First-principles data

formula, space group, system, functional, remark, result
bare Ru(0001), -, "reaction Hf(NEtMe)4 → Hf(NEtMe)3* + NEtMe* (Hf(NEtMe)4 = tetrakis(ethylmethylamido)hafnium) at a full inhibitor layer of acetylacetone (enol) (bound by Hacac → C5H7O2* + ½ H2; 2.5 per nm²), less one molecule per cell,, 1.57 nm² cell", r2SCAN+rVV10, not checked against measurements; other bonds change too, ΔE_rxn (separated reactants → adsorbed products) -0.59 eV
one rhodium atom on an unsupported 1T-phase PtS2 monolayer with one sulfur vacancy on the upper side, -, -, r2SCAN+rVV10, not checked against measurements, "penetration barrier from above, relative to the landing site 2.74 eV; E_b(bottom→top) through the sheet, referenced to the landing site 1.69 eV"
CH3CHCH2 on the mixed hafnium/nitrogen-terminated HfN (100) surface, -, -, rev-vdW-DF2, this method missed its lab check; the program warned about an electronic state, "adsorption energy (negative values indicate binding) -0.93 eV; E_f (vs. CH4(g), H2(g)) 1.90 eV"
zinc blende GaN co-doped with 4.17% Zn and 4.17% Hf on the cation sites, -, "σ = 0, single SQS configuration, Ga44Zn2Hf2N48", LDA, the same calculation in HSE06 missed its lab check, computed energy band gap (counting any defect levels) 1.42 eV
amorphous InGaZnO_x (In/Ga/Zn molar ratio 1/2/1), -, "O atom (neighbours Ga at 1.91 Å (which has 5 O), Ga at 1.94 Å (4 O), Zn at 2.04 Å (4 O), In at 2.14 Å (6 O)), non-defective cell, melt-quench realization 4", LAK ΔSCF on r2SCAN geometries, not checked against measurements; a learned potential made the glass, O 1s XPS binding energy shift vs. the mean over O atoms in the defect-free film 0.73 eV
Cu, Fm-3m, "Ag on Cu's site at the 1/2⟨110⟩ 60° dislocation, Burgers vector 1/2⟨110⟩, line along ⟨110⟩, glide plane (111), one defect per 7.6 Å of line", PBEsol, the same calculation in r2SCAN missed its lab check, "defect–dislocation interaction energy, with attraction counted as positive 0.28 eV"
"HfCl4 adsorbed on fluorinated monoclinic HfO2(-111), with 18.3 F per nm²", -, "coverage 0.76 per nm², intact", r2SCAN+rVV10, "partly dissociated, with a bond stretched by over 18%; the surface is metastable, as it has a lower form; a bond of the surface opens", net QTAIM charge of the adsorbate 0.12 e; ΔE_vac on adsorption 0.34 eV
reaction Ir(acac)(CO)2* → Ir(acac)(CO)* + CO* on Al/Ir-terminated IrAl(110), -, acac: acetylacetonate, harmonic transition-state theory on rev-vdW-DF2, this method missed its lab check on barriers, "log10 of the rate constant of the forward reaction in s⁻¹ at 200 °C 7.5; log10 of the rate constant of the forward reaction in s⁻¹ at 300 °C 8.5; log10 of the rate constant of the forward reaction in s⁻¹ at 400 °C 9.2; lg(k_rev/s⁻¹) at 300 °C, site-normalised, unit coverages 4.3; log10 of the reactive sticking coefficient at 300 °C 0.0"
"yttrium-doped Al0.67Sc0.33N, hexagonal BN-like polymorph with planarity enforced, 8.33% cation-site doping", -, "lattice-matched in plane to wurtzite (0001), biaxially strained by -1%, one SQS supercell (Al28Sc16Y4N48)", r2SCAN, not checked against measurements, ΔE vs. wurtzite film 298.8 meV per formula unit
amorphous hydrogenated silicon nitride (SiN:H) with 20 atomic percent hydrogen (simulation cell Si44N62H26), -, "reaction Si-H + NH3 → Si-NH2 + H2 of one molecule with one Si-H bond, for a single 1.48 Å bond judged typical, the attacked silicon binding hydrogen at 1.48 Å and three nitrogen atoms at 1.73, 1.74 and 1.81 Å, the leaving hydrogen binding 1 Si", PBE0-D3(BJ) on r2SCAN+rVV10 geometries, the glass is a bond-switching model, computed gamma-point energy gap of the simulation cell before exposure to the molecule 6.19 eV; computed supercell band gap at Γ with the unreacted molecule nearby 6.17 eV; computed E_g(Γ) at the transition state 5.44 eV; computed Γ-point band gap of the product supercell 6.10 eV
a-Al2O3 (7.2 OH/nm²), -, "reaction O-H* + Mo(MeCp)(CO)2(NO) → O-Mo(CO)2(NO)* + MeCpH (Mo(MeCp)(CO)2(NO) = dicarbonyl(methylcyclopentadienyl)(nitrosyl)molybdenum) at a full inhibitor layer of acetylacetone (enol) (bound by Hacac + OH* → C5H7O2* + H2O; 3.6 per nm²), less one molecule per cell,, surface cell area 1.11 nm², p = 10 Pa", transition-state theory on r2SCAN+rVV10, not checked against measurements; one patch of a glass that a learned potential made; the slab has a lower form; with estimated vibrations, "lg(r_net / s⁻¹) per site, competing pathways excluded, T = 150 °C -15.6; lg(r_net / s⁻¹) per site, competing pathways excluded, T = 250 °C -13.0; lg(r_net / s⁻¹) per site, competing pathways excluded, T = 350 °C -11.3"
amorphous In-Ga-Zn oxide (In:Ga:Zn = 10:1:1), -, "Zn atom (bonded to 4 O; to 5 O without the defect; 3.96 Å from the defect) at an O vacancy (charge 0; the missing O was bonded to 2 In and 1 Ga; nearest metals In at 1.7 Å, In at 1.8 Å, Ga at 2.2 Å, In at 3.6 Å and Zn at 3.8 Å)", r2SCAN, such values missed their lab check; a learned potential made the glass; it may ionize in a larger cell, ⁶⁷Zn NMR quadrupolar coupling parameter C_Q 31.2 MHz; electric-field-gradient (EFG) asymmetry η 0.42